DFT results

WAl12 (Im-3), substitutional zinc on the aluminum site, 1-in-24 replacement | PBEsol | substitution energy 0.33 eV
MnRh6Ga (Pmmm), substitutional silicon on the gallium site, 1-in-4 replacement | PET-OMat-S (machine-learned potential) | substitution energy -0.37 eV
La5Sn2O12 (C2/m), substitutional arsenic on the tin site, 1-in-4 replacement | r2SCAN | substitution energy -0.77 eV
HfSnPtS6, substitutional aluminum on the platinum site in a sheet, 1-in-4 replacement | LDA (remark: doubtful: it includes the strain energy of another functional's geometry) | substitution energy -0.74 eV
WZ indium(III) arsenide, substitutional gold on the indium site, 1-in-18 replacement | HSE06 (remark: doubtful: it includes the strain energy of another functional's geometry) | substitution energy 2.35 eV
SrLa2O4 (Fd-3m), substitutional scandium on the lanthanum site, 1-in-8 replacement | PBEsol | substitution energy -0.23 eV
Mg4Sc3Ag (P4/mmm), Ti substituting for Sc (14-fold site), 1 in 12 | r²SCAN+D3(BJ)-ATM (remark: doubtful: the cells may be in different spin or electronic states, so their differences needn't come from the stated change) | substitution energy 0.41 eV
CrB-type scandium monosilicide (Cmcm), substitutional gold on the scandium site, 1-in-14 replacement | HSE06 | substitution energy 2.48 eV